DFT results

- α-cristobalite SiO2(101) with 4.9 OCH3 per nm², etch step (*O)3Si(OCH3) + HF(g) + H2O(g) → (*O)3SiF + CH3OH(g) + H2O(g) (HF replacing OCH3, with H2O as the proton's relay), 1.63 nm² cell: HSE06-D3(BJ)//r²SCAN+rVV10 with a ωB97M-V cluster correction (remark: r2SCAN+rVV10 missed its lab check on barriers) E$_{act}$ (adsorbed reactants → TS) 1.00 eV, barrier height relative to the separated reactants -0.05 eV, E(TS) − E(adsorbed products) 0.24 eV, overall activation energy (maximum energy rise from any state to any later state, desorption included) 1.00 eV